Simulation summary

Cs2RbScF6 in Fm-3m
functional: DFT (r2SCAN)
calculated band gap: 7.6 eV

Na2RuF6 in P42/mnm
functional: a test of r²SCAN's magnetic order (no splitting calculated)
mean altermagnetic splitting in HSE06: 0.000 eV

(01-15)-oriented AlCdSbSe surface in R3m, rhombohedral
functional: r²SCAN+rVV10
remark: may be polar
surface energy: 0.8 J/m2

IrO(OH) in Pmn21, (012) surface
functional: r²SCAN+rVV10
remark: may be polar
surface energy: 1.9 J/m2

V3BO in Cmcm
functional: DFT (r2SCAN)
shear modulus: 144 GPa
Young's modulus: 356 GPa

Al2NiO4 in I-42d, tetragonal, plane: (0 0 1), along: 1 0 0
functional: DFT (r2SCAN)
ideal shear strength of the (001) planes along a: 27.7 GPa
shear strain at the peak stress: 22 %

La2SeY in P4/nmm, tetragonal
functional: DFT (r2SCAN)
shear modulus: 26.5 GPa
Young's modulus: 65 GPa

CuAlSnF7 in P1
functional: r²SCAN+rVV10
net magnetic moment: 0.0 μB/atom